DFT results

| crystal | symmetry | theory | result |
|---|---|---|---|
| CdSb2O6 | P-31m, no. 162 | HSE06 | volume per atom 12.9 Å³ per atom |
| PoO2 | Fm-3m | HSE06 | calculated E_g 2.58 eV |